First-principles data

MS-PBEl gives trigonal BaSi2 (P-3m1, No. 164) (-2% uniaxial strain along [1-100]) a density of states within about 0.2 eV of the Fermi level of 0.249 states/eV per atom, a mean Fermi velocity of 5.640 10⁵ m/s, an energy relative to the unstrained cell of 3.105 meV/atom and a uniaxial stress, positive in tension of -1.922 GPa.

GGA-PBEsol predicts that Bi2PrZn3 (P-3m1, No. 164) (+1.2% biaxial strain in the (0001) plane) has a density of states within about 0.2 eV of the Fermi level of 1.547 states/eV per atom, a spin polarisation near the Fermi level of 79.12 %, a largest spin moment on one atom of 2.124 μB, an energy relative to the unstrained cell of 2.195 meV/atom and a mean in-plane stress, positive in tension of 1.406 GPa.

r²SCAN gives CuGa3NiPdY3 (P-6, No. 174) a density of states within about 0.2 eV of the Fermi level of 0.680 states/eV per atom.

DFT-LDA predicts that Mn4NiTa5 (P4/mmm, No. 123) has a density of states within about 0.2 eV of the Fermi level of 0.630 states/eV per atom.

r²SCAN predicts that Sn3Te5Zn2 (R-3m, No. 166) (on the lattice of Pb3Zn2Te5) has a density of states within about 0.2 eV of the Fermi level of 0.137 states/eV per atom.

PBEsol+D3(BJ) gives GaSi3Sr4 (Pmm2, No. 25) a density of states within about 0.2 eV of the Fermi level of 0.374 states/eV per atom.

DFT-LDA gives VNi7 (Fm-3m) a density of states within about 0.2 eV of the Fermi level of 1.337 states/eV per atom, a spin polarisation near the Fermi level of -20.87 % and a largest spin moment on one atom of 0.306 μB.

v2-sregTM gives AuNb (P4/mmm, No. 123) (+1% biaxial strain in the (001) plane) a density of states within about 0.2 eV of the Fermi level of 0.810 states/eV per atom and a mean Fermi velocity of 5.294 10⁵ m/s.

GGA-PBEsol gives OTi (F-43m, No. 216) a density of states within about 0.2 eV of the Fermi level of 1.169 states/eV per atom, a mean Fermi velocity of 2.659 10⁵ m/s, a spin polarisation near the Fermi level of 7.75 %, a largest spin moment on one atom of 0.084 μB and an energy relative to the P-62m structure of 446.6 meV/atom.

HSE gives La2Ni2SnSiN2 (P4mm) a density of states within about 0.2 eV of the Fermi level of 0.354 states/eV per atom, a shear modulus (Hill average) of 56.09 GPa, a Young's modulus (Hill average) of 147.0 GPa, an elastic constant C11 of 168.6 GPa, an elastic constant C12 of 105.9 GPa and an elastic constant C13 of 96.03 GPa.

GGA-PBEsol predicts that LiYbAg2Sb2 (P-3m1) (+3% biaxial strain in the (0001) plane) (remark: doubtful: the average over energy may be far from the value at the Fermi level itself, and can even change the other way) has a density of states within about 0.2 eV of the Fermi level of 0.973 states/eV per atom.

r2SCAN+SOC gives CuSeSn6Te (P-6, No. 174) a density of states within about 0.2 eV of the Fermi level of 0.451 states/eV per atom.

MGGAC predicts that Nb2SeTe5Zr (P3m1, No. 156) (+2.4% biaxial strain in the (0001) plane) has a density of states within about 0.2 eV of the Fermi level of 0.650 states/eV per atom.

r²SCAN predicts that Pd8Zr (I4/mmm, No. 139) (at 8 GPa) has a density of states within about 0.2 eV of the Fermi level of 0.850 states/eV per atom.

r²SCAN predicts that AgPRu (F-43m, No. 216) has a density of states within about 0.2 eV of the Fermi level of 0.524 states/eV per atom, a mean Fermi velocity of 5.952 10⁵ m/s, a shear modulus (Hill average) of 41.26 GPa, a Young's modulus (Hill average) of 114.6 GPa, an elastic constant C11 of 254.9 GPa and an elastic constant C12 of 131.6 GPa.

optB88-vdW gives Ni3P2 (P-4m2, No. 115) a density of states within about 0.2 eV of the Fermi level of 0.740 states/eV per atom.